Calculated properties

We ran r²SCAN+U on FeMn2F6 in P42/mnm, #136 and found that its average net Bader charge per Mn atom is 1.66 e, its average net Bader charge per Fe atom is 1.61 e and its average net Bader charge per F atom is -0.82 e.
When RbBa2V2F11 in I4/mmm is calculated with r²SCAN+U, the average net Bader charge per Rb atom is 0.94 e, the average net Bader charge per Ba atom is 1.74 e, the average net Bader charge per V atom is 2.10 e and the average net Bader charge per F atom is -0.78 e.
We ran r²SCAN+U on Nd4V5Si4O22 in P-1 and found that its average net Bader charge per Nd atom is 2.28 e, its average net Bader charge per V atom is 2.02 e, its average net Bader charge per Si atom is 3.33 e and its average net Bader charge per O atom is -1.48 e.
When Ba2AgP2O8 in C2/m, #12 is calculated with r2SCAN, the average net Bader charge per Ag atom is 1.06 e, the average net Bader charge per Ba atom is 1.69 e, the average net Bader charge per P atom is 3.85 e and the average net Bader charge per O atom is -1.52 e.